First-principles data

According to DFT (LDA), Cd2 Fe3 Ga1 [P4/mmm] (fixed Fe3GaAl2 cell) (remark: doubtful) has a net spin moment of 0.7 μB per atom.
At the MACE-MPA-0 (machine-learned potential) level, Bi1 Ni6 Ti1 [P4/mmm] shows a wavenumber of the lowest-lying optical phonon at the Brillouin zone centre (negative if imaginary) of 83.77 1/cm.